DFT results

crystal & space group & method & D(E$_F$) [per eV per atom] \\
\hline
V5Fe6Zn & Immm & DFT (r2SCAN) & 0.88 \\